Simulation summary

According to DD-PBE0 on HSE06 geometries, a Hf monovacancy (V<sub>Hf</sub>) in ordered Hf<sub>0.5</sub>Zr<sub>0.5</sub>O<sub>2</sub> (Pc, monoclinic) (polar orthorhombic, layer-by-layer Hf/Zr ordering on (001), defect charge -3, total spin 1/2, defect point group ≈ C1) (remark: this charge is never the stable one) has a total net spin on hafnium atoms of -0.01 electrons, a total net spin on oxygen atoms of 1.02 electrons and a total net spin on zirconium atoms of 0.00 electrons.